Calculated properties

Task: estimate the MACE-MPA-0 (machine-learned potential) result for NbTiHfN3 (space group I4mm) (remark: without LO-TO splitting).
Answer: highest Γ-point phonon frequency 564 cm⁻¹

Q: What does PBEsol give for GaAg2BTeSe3 (space group P1) (remark: doubtful)?
A: The static dielectric constant is 13.0.

Q: What does HSE06 give for PdRuO4 (space group Cmmm)?
A: The calculated energy gap is 0.00 eV.

Task: estimate the LDA result for scandium monogermanide (ScGe) (space group Cmcm).
Answer: V/N 18.0 A^3/atom

Task: estimate the r2SCAN result for B4N2PAs (space group P3m1) (at 12 GPa).
Answer: calculated energy gap 0.00 eV

Task: estimate the r2SCAN result for Cu2BaO2 (space group I4_1/amd) (remark: without LO-TO splitting).
Answer: highest Γ-point phonon frequency 612 cm⁻¹

Task: estimate the PET-MAD-S 1.6 (machine-learned potential) result for Ti4SiC3 (space group Pm-3m).
Answer: incompressibility 200 GPa

Q: What does PBEsol give for W5Ti2 (space group R-3m)?
A: The single-crystal elastic constant C33 is 399.3 GPa, the single-crystal elastic constant C44 is 94.65 GPa, the Hill-averaged Poisson ratio is 0.342, the polycrystalline longitudinal sound velocity is 4.863 km s⁻¹, the transverse acoustic velocity vT in polycrystalline form is 2.382 km s⁻¹ and the θD from the mean sound velocity is 318.9 K.

Q: What does LDA give for BGa2As2Sb (space group P3m1)?
A: The effective mass of electrons is 0.12 mₑ.

Task: estimate the HSE06 result for Lu4NO3 (space group Pm-3m) (using the Sc4NO3 cell parameters).
Answer: calculated energy gap 0.00 eV

Task: estimate the SCAN+rVV10 result for NiHfSrAs2 (space group I-4m2) (using the SrTiNiAs2 cell parameters).
Answer: electronic density of states near the Fermi level (within about 0.2 eV) 0.089 states/eV per atom

Task: estimate the LAK result for V2TaHfGe2 (space group P4mm).
Answer: calculated energy gap 0.00 eV

Task: estimate the LDA result for Al2BAs3 (space group P3m1) (-1% uniaxial strain parallel to [0001]).
Answer: V/N 19.2 A^3/atom

Task: estimate the r2SCAN result for BeSrPH (space group P3m1).
Answer: heat of formation -0.87 eV atom⁻¹

Task: estimate the GW (G0W0 from r2SCAN) result for Al5GaPAs5 (space group P3m1) (-2.4% equibiaxial strain in (0001)).
Answer: calculated energy gap 1.99 eV

Q: What does PBEsol give for Al3GaN3As (space group Pm)?
A: The V/N is 13.2 A^3/atom.

Q: What does SCAN+rVV10 give for ZnHf2N (space group P6_3/mmc) (pressurized to 1.5 GPa)?
A: The electronic density of states near the Fermi level (within about 0.2 eV) is 0.371 states/eV per atom.

Q: What does PBEsol give for Mn2CoZn (space group P4mm) (at 5 GPa) (remark: doubtful)?
A: The V/N is 11.0 A^3/atom.

Q: What does r2SCAN give for Cu3AsS4 (space group P-43m) (+1% uniaxial strain parallel to [110])?
A: The electronic density of states near the Fermi level (within about 0.2 eV) is 0.282 states/eV per atom, the elastic strain energy is 0.516 meV/atom and the σ (uniaxial, tension positive) is 0.859 GPa.

Task: estimate the r2SCAN+SOC result for In2S2Se (space group Cc).
Answer: effective mass of electrons 0.21 mₑ

Task: estimate the PBEsol result for InAg2BS4 (space group I-4).
Answer: softest optical mode frequency at q = 0 (negative if unstable) 27.93 cm⁻¹

Task: estimate the HSE06 result for Ge2S3Se (space group Pm) (-2% biaxial strain in the (100) plane).
Answer: calculated energy gap 0.68 eV

Task: estimate the r2SCAN result for VSi5C6 (space group P3m1).
Answer: electronic density of states near the Fermi level (within about 0.4 eV) 0.129 states/eV per atom, spin polarisation in the vicinity of the Fermi level 59.87 % and maximum local spin moment 0.782 μ_B

Q: What does PET-OMat-S (machine-learned potential) give for Y4As3N (space group Pm-3m)?
A: The heat of formation is -1.32 eV atom⁻¹.

Q: What does PBEsol give for AuCuBaF6 (space group C2)?
A: The V/N is 15.7 A^3/atom.

Q: What does GFN1-xTB (tight binding) give for ramsdellite-type titanium dioxide (+2.4% equibiaxial strain in (100))?
A: The elastic strain energy is 7.700 meV/atom and the avg. in-plane stress (+ = tension) is 5.047 GPa.

Q: What does PET-OMat-S (machine-learned potential) give for Cd3HgSe4 (space group R3m)?
A: The softest optical mode frequency at q = 0 (negative if unstable) is 21.96 cm⁻¹.

Task: estimate the HSE06 result for Pd2Y2Ge (space group Immm).
Answer: calculated energy gap 0.00 eV

Task: estimate the HISS result for In3P2As (space group Imm2).
Answer: calculated energy gap 1.34 eV

Task: estimate the GLLB-SC result for SnAgNaMgS4 (space group I-4) (+2.4% strain along the [001] axis, no transverse cell relaxation).
Answer: calculated energy gap 3.11 eV

Q: What does TPSS give for ZnPd5V (space group P4/mmm)?
A: The V/N is 15.1 A^3/atom.

Q: What does r2SCAN give for wurtzite BeS (space group P63mc) (-0.75% biaxial strain in the (11-20) plane)?
A: The lattice constant a is 3.421 angstrom, the c lattice constant is 5.624 angstrom, the density is 2.380 g/cm^3, the average nearest-neighbor distance ⟨dNN⟩ is 2.098 angstrom, the shortest Be–X distance (X in the first shell) is 2.098 angstrom and the d_max from Be to its first coordination shell is 2.106 angstrom.
As measured, unstrained BeS (cubic, F-43m) has a density of 2.36 g/cm³ (298 K).